Relaxed structures from a DFT study of cyclo[CCH2CH2CHCCH2CHCH] adsorbed on Rh(100)

They can include metastable forms and reference structures, such as a clean host or a free molecule. Learned potentials proposed many of the starting structures, and made any amorphous part.

A slab (C8H9Rh80), relaxed in rev-vdW-DF2 with the first 48 atoms held:
97
Lattice="10.7803 0 0 0 10.7803 0 0 0 25" pbc="T T F"
Rh 0 0 6
Rh 2.695 0 6
Rh 5.39 0 6
Rh 8.085 0 6
Rh 0 2.695 6
Rh 2.695 2.695 6
Rh 5.39 2.695 6
Rh 8.085 2.695 6
Rh 0 5.39 6
Rh 2.695 5.39 6
Rh 5.39 5.39 6
Rh 8.085 5.39 6
Rh 0 8.085 6
Rh 2.695 8.085 6
Rh 5.39 8.085 6
Rh 8.085 8.085 6
Rh 1.347 1.347 7.906
Rh 4.043 1.347 7.906
Rh 6.738 1.347 7.906
Rh 9.433 1.347 7.906
Rh 1.347 4.043 7.906
Rh 4.043 4.043 7.906
Rh 6.738 4.043 7.906
Rh 9.433 4.043 7.906
Rh 1.347 6.738 7.906
Rh 4.043 6.738 7.906
Rh 6.738 6.738 7.906
Rh 9.433 6.738 7.906
Rh 1.347 9.433 7.906
Rh 4.043 9.433 7.906
Rh 6.738 9.433 7.906
Rh 9.433 9.433 7.906
Rh 0 0 9.811
Rh 2.695 0 9.811
Rh 5.39 0 9.811
Rh 8.085 0 9.811
Rh 0 2.695 9.811
Rh 2.695 2.695 9.811
Rh 5.39 2.695 9.811
Rh 8.085 2.695 9.811
Rh 0 5.39 9.811
Rh 2.695 5.39 9.811
Rh 5.39 5.39 9.811
Rh 8.085 5.39 9.811
Rh 0 8.085 9.811
Rh 2.695 8.085 9.811
Rh 5.39 8.085 9.811
Rh 8.085 8.085 9.811
Rh 6.735 1.337 11.729
Rh 9.428 1.347 11.719
Rh 1.352 1.359 11.728
Rh 4.047 1.353 11.739
Rh 1.341 4.039 11.724
Rh 6.727 4.042 11.733
Rh 9.42 4.047 11.726
Rh 1.362 6.722 11.737
Rh 4.048 6.737 11.742
Rh 6.736 6.737 11.74
Rh 9.435 6.741 11.723
Rh 1.35 9.432 11.723
Rh 4.045 9.434 11.737
Rh 6.728 9.428 11.737
Rh 9.432 9.434 11.717
Rh 4.043 4.055 11.751
Rh 2.691 0.004 13.545
Rh 8.083 0.005 13.548
Rh 10.777 0.001 13.549
Rh 8.085 2.676 13.547
Rh 10.757 2.692 13.546
Rh 8.128 5.374 13.548
Rh 10.778 5.391 13.543
Rh 2.667 8.115 13.542
Rh 8.097 8.111 13.54
Rh 10.773 8.088 13.545
Rh 2.65 2.666 13.578
Rh 5.34 2.698 13.623
Rh 5.371 8.063 13.65
Rh 5.39 10.767 13.565
Rh 2.658 5.421 13.658
Rh 5.476 5.347 13.823
C 4.838 3.934 15.153
C 5.169 6.846 15.259
C 3.421 4.263 15.399
H 7.317 6.62 15.524
C 2.963 5.594 15.73
C 6.334 6.14 15.692
H 2.763 3.441 15.765
H 3.278 7.701 15.844
H 6.647 3.157 16.025
C 3.87 6.777 16.042
H 1.99 5.649 16.233
C 5.773 3.754 16.343
C 6.279 5.132 16.832
H 4.079 6.806 17.133
H 5.267 3.196 17.152
H 7.277 5.022 17.281
H 5.609 5.513 17.622

A slab (C8H9Rh80), relaxed in rev-vdW-DF2 with the first 48 atoms held:
97
Lattice="10.7803 0 0 0 10.7803 0 0 0 25" pbc="T T F"
Rh 0 0 6
Rh 2.695 0 6
Rh 5.39 0 6
Rh 8.085 0 6
Rh 0 2.695 6
Rh 2.695 2.695 6
Rh 5.39 2.695 6
Rh 8.085 2.695 6
Rh 0 5.39 6
Rh 2.695 5.39 6
Rh 5.39 5.39 6
Rh 8.085 5.39 6
Rh 0 8.085 6
Rh 2.695 8.085 6
Rh 5.39 8.085 6
Rh 8.085 8.085 6
Rh 1.347 1.347 7.906
Rh 4.043 1.347 7.906
Rh 6.738 1.347 7.906
Rh 9.433 1.347 7.906
Rh 1.347 4.043 7.906
Rh 4.043 4.043 7.906
Rh 6.738 4.043 7.906
Rh 9.433 4.043 7.906
Rh 1.347 6.738 7.906
Rh 4.043 6.738 7.906
Rh 6.738 6.738 7.906
Rh 9.433 6.738 7.906
Rh 1.347 9.433 7.906
Rh 4.043 9.433 7.906
Rh 6.738 9.433 7.906
Rh 9.433 9.433 7.906
Rh 0 0 9.811
Rh 2.695 0 9.811
Rh 5.39 0 9.811
Rh 8.085 0 9.811
Rh 0 2.695 9.811
Rh 2.695 2.695 9.811
Rh 5.39 2.695 9.811
Rh 8.085 2.695 9.811
Rh 0 5.39 9.811
Rh 2.695 5.39 9.811
Rh 5.39 5.39 9.811
Rh 8.085 5.39 9.811
Rh 0 8.085 9.811
Rh 2.695 8.085 9.811
Rh 5.39 8.085 9.811
Rh 8.085 8.085 9.811
Rh 4.038 1.335 11.726
Rh 6.738 1.343 11.719
Rh 9.431 1.347 11.717
Rh 1.345 1.352 11.724
Rh 4.045 4.037 11.725
Rh 6.726 4.047 11.728
Rh 9.433 4.045 11.723
Rh 1.364 4.058 11.738
Rh 1.347 6.743 11.742
Rh 6.733 6.742 11.739
Rh 9.431 6.741 11.737
Rh 1.349 9.433 11.739
Rh 4.045 9.424 11.732
Rh 6.749 9.43 11.729
Rh 9.437 9.423 11.737
Rh 4.03 6.738 11.752
Rh 2.712 0.044 13.549
Rh 5.41 0 13.546
Rh 10.754 0.013 13.54
Rh 2.694 2.695 13.543
Rh 5.393 2.672 13.546
Rh 8.084 2.693 13.549
Rh 10.777 2.69 13.546
Rh 8.082 5.386 13.545
Rh 10.751 5.364 13.542
Rh 8.08 10.778 13.548
Rh 5.419 5.345 13.578
Rh 5.389 8.035 13.622
Rh 8.099 8.086 13.565
Rh 2.661 5.357 13.664
Rh 0.024 8.069 13.65
Rh 2.741 8.172 13.816
C 4.151 7.538 15.152
C 1.246 7.889 15.258
C 3.817 6.123 15.402
H 1.47 10.039 15.502
C 2.483 5.677 15.736
C 1.956 9.059 15.674
H 4.636 5.463 15.768
H 0.382 6.015 15.879
H 4.955 9.339 16.016
C 1.313 6.599 16.056
H 2.421 4.705 16.241
C 4.338 8.48 16.336
C 2.967 9.019 16.812
H 1.308 6.821 17.145
H 4.881 7.97 17.152
H 3.093 10.028 17.232
H 2.576 8.379 17.622

A slab (C8H9Rh80), relaxed in rev-vdW-DF2 with the first 48 atoms held:
97
Lattice="10.7803 0 0 0 10.7803 0 0 0 25" pbc="T T F"
Rh 0 0 6
Rh 2.695 0 6
Rh 5.39 0 6
Rh 8.085 0 6
Rh 0 2.695 6
Rh 2.695 2.695 6
Rh 5.39 2.695 6
Rh 8.085 2.695 6
Rh 0 5.39 6
Rh 2.695 5.39 6
Rh 5.39 5.39 6
Rh 8.085 5.39 6
Rh 0 8.085 6
Rh 2.695 8.085 6
Rh 5.39 8.085 6
Rh 8.085 8.085 6
Rh 1.347 1.347 7.906
Rh 4.043 1.347 7.906
Rh 6.738 1.347 7.906
Rh 9.433 1.347 7.906
Rh 1.347 4.043 7.906
Rh 4.043 4.043 7.906
Rh 6.738 4.043 7.906
Rh 9.433 4.043 7.906
Rh 1.347 6.738 7.906
Rh 4.043 6.738 7.906
Rh 6.738 6.738 7.906
Rh 9.433 6.738 7.906
Rh 1.347 9.433 7.906
Rh 4.043 9.433 7.906
Rh 6.738 9.433 7.906
Rh 9.433 9.433 7.906
Rh 0 0 9.811
Rh 2.695 0 9.811
Rh 5.39 0 9.811
Rh 8.085 0 9.811
Rh 0 2.695 9.811
Rh 2.695 2.695 9.811
Rh 5.39 2.695 9.811
Rh 8.085 2.695 9.811
Rh 0 5.39 9.811
Rh 2.695 5.39 9.811
Rh 5.39 5.39 9.811
Rh 8.085 5.39 9.811
Rh 0 8.085 9.811
Rh 2.695 8.085 9.811
Rh 5.39 8.085 9.811
Rh 8.085 8.085 9.811
Rh 1.351 1.347 11.735
Rh 4.044 1.342 11.724
Rh 6.742 1.354 11.718
Rh 9.44 1.361 11.731
Rh 1.318 4.038 11.721
Rh 4.053 4.032 11.718
Rh 9.423 4.048 11.742
Rh 4.068 6.74 11.725
Rh 1.337 6.753 11.713
Rh 1.349 9.441 11.733
Rh 4.04 9.438 11.725
Rh 6.74 9.424 11.719
Rh 9.436 9.43 11.725
Rh 6.728 4.058 11.755
Rh 6.733 6.714 11.768
Rh 9.445 6.716 11.762
Rh 5.392 0.009 13.54
Rh 8.086 0.002 13.55
Rh 5.397 2.664 13.542
Rh 10.773 8.113 13.544
Rh 0.004 10.779 13.547
Rh 2.684 2.715 13.617
Rh 8.07 2.693 13.556
Rh 10.756 2.672 13.568
Rh 2.678 5.367 13.571
Rh 8.097 5.387 13.578
Rh 2.715 8.053 13.618
Rh 8.092 8.092 13.555
Rh 5.411 8.155 13.553
Rh 2.699 10.779 13.558
Rh 0.024 5.43 13.742
Rh 5.358 5.478 13.783
C 2.376 4.026 15.117
C 2.901 6.695 15.104
H 5.282 4.318 15.231
C 0.964 4.344 15.432
C 4.293 6.347 15.469
H 0.301 3.53 15.79
C 0.622 5.693 15.797
H 4.907 7.16 15.899
C 4.603 4.977 16.001
C 1.731 6.702 16.096
H 1.284 7.714 16.102
C 3.388 4.07 16.264
H 10.486 5.842 16.379
H 3.747 3.047 16.469
H 5.297 5.01 16.854
H 2.097 6.532 17.131
H 2.893 4.422 17.187
